DFT results

At the hybrid DFT (HSE06) level, As on Ge's site next to S on Ge's site in diamond-cubic Ge (Fd-3m) shows a binding energy (positive if they attract) (Fermi level at the valence band's top) of 0.29 eV, a binding energy (positive if they attract) (Fermi level at mid-gap) of 0.96 eV, a binding energy (positive if they attract) (Fermi level at the conduction band's bottom) of 1.04 eV and a binding energy (positive if they attract) (between neutral defects) of 1.04 eV.

At the r2SCAN+rVV10 level, the (100) surface of CsAlBr4 (Pnma) (ending in Br over Cs) shows a filled surface states above valence top of 0.22 eV and a tensile surface stress averaged over directions of 0.1 N/m.

At the r2SCAN+rVV10 level, NiTe₅ (Cmmm, #65) shows a layer thickness between outermost nuclei of 4.47 Å, a layer spacing in the crystal of 7.49 Å and a shortest contact between layers of 3.60 Å.

At the r2SCAN with HSE06 band edges level, a Li-site vacancy in trilithium hexafluoroaluminate (Li₃AlF₆) (Pna2₁, #33) (Wyckoff position 4a (0.13, 0.65, 0.49)) (remark: further charges may be stable) shows a zero phonon line (electron capture at charge 0) of 7.69 eV, a relaxation energy (electron capture at charge 0) of 2.56 eV, a mean phonon energy (electron capture at charge 0) of 54 meV, a lower bound on the Huang Rhys factor (electron capture at charge 0) of 47.3, a classical barrier to nonradiative capture (electron capture at charge 0) of 2.56 eV and an emission peak if radiative (electron capture at charge 0) of 5.13 eV.

At the r2SCAN with HSE06 band edges level, Al incorporated on the Si sublattice in SrMg₃SiN₄ (I4₁/a, #88) (remark: further charges may be stable) shows a transition level above valence band (0/-1) of 0.60 eV and a transition level below conduction band (0/-1) of 3.16 eV.

According to DFT (r2SCAN), IrSiSe (P2₁/c, #14) has an energy above hull of 0.0 meV/atom, a cohesive energy of 5.42 eV/atom, a density of 9.55 g/cm³ and a formation energy with spin-orbit coupling of -0.630 eV/atom.

According to r2SCAN+rVV10, Nb2RhS6 (C2/m) has an exfoliation energy of 23.5 meV/Å², an exfoliation energy of 76 meV/atom, a layer states at Fermi level of 0.21 per eV per atom, a layer work function of 6.14 eV and a layer thickness between outermost nuclei of 3.66 Å.

At the r2SCAN with HSE06 band edges level, C on N's site in Mg4TiN4 (P-1) (site 2i at 0.49 0.81 0.89) shows an emission width at 300 K (electron capture at charge 0) of 0.49 eV.

According to DFT (r2SCAN), the (101̄4) surface plane of CaAg₄Sb₂ (R3̄m, #166) (outermost layer Ag, subsurface Ag and Sb) has an outer atoms move out from slab middle (Ag) of -0.42 Å.

At the DFT (r2SCAN) level, ZnFeIrO₆ (P3̄1c, #163) shows an energy above hull of 60 meV/atom, a cohesive energy of 4.47 eV/atom, a density of 7.36 g/cm³ and a formation energy with spin-orbit coupling of -1.116 eV/atom.

At the hybrid DFT (HSE06) level, the (0001) surface plane of W₂Se₃S (P6̄m2, #187) (outermost layer Se, subsurface W, Se and S, from the bulk band edges) shows an electron affinity of 4.3 eV.

According to DFT (r2SCAN), the (001) surface of AlV2O4 (I41/amd) (ending in half a plane of Al over V2O4) has a tensile surface stress averaged over directions of 1.2 N/m.

According to r2SCAN with HSE06 band edges, Tm on Ba's site in Ba2AlNbO6 (Fm-3m) (remark: further charges may be stable) has a zero phonon line (hole capture at charge 0) of 3.81 eV, a relaxation energy (hole capture at charge 0) of 0.94 eV, a mean phonon energy (hole capture at charge 0) of 78 meV, a lower bound on the Huang Rhys factor (hole capture at charge 0) of 12.1, a classical barrier to nonradiative capture (hole capture at charge 0) of 2.20 eV and an emission peak if radiative (hole capture at charge 0) of 2.87 eV.

At the r2SCAN+U level, the (1 1 0) surface plane of groatite (NaCaMn₂(HPO₄)₂(PO₄)) (outermost layer O, subsurface O and MnH₂O, from the bulk band edges) shows an ionization potential of 6.4 eV.

According to r2SCAN with HSE06 band edges, In incorporated on the Sn sublattice in Ga₄SnO₇ (Pmn2₁, #31) has a zero phonon line (hole capture at charge -1) of 2.16 eV, a relaxation energy (hole capture at charge -1) of 1.01 eV, a mean phonon energy (hole capture at charge -1) of 43 meV, a lower bound on the Huang Rhys factor (hole capture at charge -1) of 23.2, a classical barrier to nonradiative capture (hole capture at charge -1) of 0.33 eV and an emission peak if radiative (hole capture at charge -1) of 1.15 eV.

According to DFT (r2SCAN), the random-alloy phase of Hf₀.₅Zr₀.₅SiO₄ (I4₁/amd, #141) has a formation energy of -3.4 eV per atom.

According to r2SCAN+rVV10, the (0 1 5) surface plane of CdZnSe₂ (Pnma, #62) (outermost layer Zn, subsurface Se, from the bulk band edges) has an ionization potential of 5.4 eV.

According to r2SCAN with HSE06 band edges, F incorporated on the O sublattice in La₃YO₆ (R3̄, #148) (18f site at (0.03, 0.21, 0.41)) has an emission width at 300 K (hole capture at charge 0) of 0.63 eV.

According to DFT (r2SCAN), the (0 1 0) surface plane of BaIrO₂ (Cmcm, #63) (outermost layer Ba, subsurface 2 O) has a work function of 1.9 eV.

At the r2SCAN with HSE06 band edges level, a Ca-site vacancy in calcium metagermanate perovskite (Pnma, #62) shows a unpaired electrons (charge +2) of 0.00, a unpaired electrons (charge -1) of 1 and a unpaired electrons (charge -2) of 0.00.

At the hybrid DFT (HSE06) level, a pair made of Ta incorporated on the Hf sublattice and Y incorporated on the Zr sublattice in HZO (HfZrO₄) (Pc, #7) (ordered alloy structure) (remark: some electrons of Ta_Hf–Y_Zr(-5) may be the host's own; Ta_Hf–Y_Zr(-5) may not be converged; some electrons of Ta_Hf(-4) may be the host's own) shows a binding energy (positive if they attract) (Ta_Hf(-4) + Y_Zr(-1) → Ta_Hf–Y_Zr(-5)) of -0.37 eV.

According to r2SCAN+rVV10 with HSE06 band edges, N on Se's site in La4N2Se3 (C2/c) (site 4e at 0 0.4 0.25) has a zero phonon line (electron capture at charge 0) of 1.68 eV, a relaxation energy (electron capture at charge 0) of 0.66 eV, a mean phonon energy (electron capture at charge 0) of 30 meV, a lower bound on the Huang Rhys factor (electron capture at charge 0) of 22.1, a classical barrier to nonradiative capture (electron capture at charge 0) of 0.39 eV and an emission peak if radiative (electron capture at charge 0) of 1.02 eV.

At the DFT (r2SCAN) level, the (112̄0) surface plane of GaRuF₆ (R3̄, #148) (outermost layer 2 F, subsurface F) shows a moment within spheres of topmost atoms (Ru) of 1.62 μB.

At the r2SCAN with HSE06 band edges level, La incorporated on the Sr sublattice in double perovskite Sr₂CaWO₆ (P2₁/c, #14) (growth conditions giving the lowest defect formation energy) (remark: further charges may be stable) shows a formation energy with Fermi level at valence band top (charge +1) of -3.74 eV and a formation energy with Fermi level at valence band top (charge 0) of 0.13 eV.

According to DFT (r2SCAN), the (0001) surface plane of FeNi₃ (P6₃/mmc, #194) (outermost layer FeNi₃, subsurface FeNi₃) has a moment within spheres of topmost atoms (Fe) of 3.22 μB and a moment within spheres of topmost atoms (Ni) of 0.83 μB.

At the DFT (r2SCAN) level, a self-trapped hole in Cs3LiTi7O16 (P1) shows a trapping energy of 0.66 eV, a level above valence band of 2.02 eV and a distortion energy of 1.36 eV.

According to DFT (r2SCAN), a neutral B-site vacancy in CeCo4B4-type YRh₄B₄ (B-rich limit) has a formation energy of 0.9 eV.

At the r2SCAN+rVV10 with HSE06 band edges level, S on the Bi site in Bi₃GaS₆ (Cmc2₁, #36) (8b position, fractional coordinates 0.19, 0.4, 0.07, optimal growth conditions for forming the defect) (remark: further charges may be stable) shows a formation energy with Fermi level at valence band top (charge +1) of 0.07 eV, a formation energy with Fermi level at valence band top (charge 0) of 1.00 eV and a formation energy with Fermi level at valence band top (charge -1) of 1.91 eV.

At the r2SCAN with HSE06 band edges level, N incorporated on the C sublattice in silicon carbide (SiC) (P6₃mc, #186) (Wyck. 2a, frac. coords. 0 0 0.3, most defect-favoring growth limit) (remark: further charges may be stable) shows a formation energy with Fermi level in mid gap of 0.14 eV.

At the DFT (r2SCAN) level, the (0 1 1) surface plane of Ba₂Pt₂Ag (Immm, #71) (outermost layer half a layer of Ag, subsurface Pt) shows a surface energy of 0.6 J/m².

At the DFT (r2SCAN) level, the (1 0 1) surface plane of YNiPb (Pnma, #62) (outermost layer Y, subsurface YNiPb) shows a surface energy of 1.0 J/m².

At the hybrid DFT (HSE06) level, Sn incorporated on the In sublattice in 3R-silver indium oxide shows a transition level above valence band (+1/0) of 1.56 eV and a transition level below conduction band (+1/0) of 0.06 eV.